DFT results

Q: What does TASK give for Cd2Hg2S3Se (space group Pmm2)?
A: The hole conductivity effective mass (directional harmonic mean) is 0.303 m₀.

Task: estimate the rev-vdW-DF2 result for PdS2Br6 (space group P-1) (pressure: 4 GPa) (remark: doubtful).
Answer: hole conductivity effective mass (directional harmonic mean) 0.844 m₀